Calculated properties

- In$_{2}$AlGaSSe$_{3}$ [P3m1, trigonal], under uniaxial strain of -0.8% in the [1$\bar{1}$00] direction: PBE+D3(BJ) strain averaged over the two transverse directions 0.191 %
- Sc4CdPb [P-6m2], +3% uniaxial strain along [1-100]: GGA-PBEsol strain averaged over the two transverse directions -0.976 %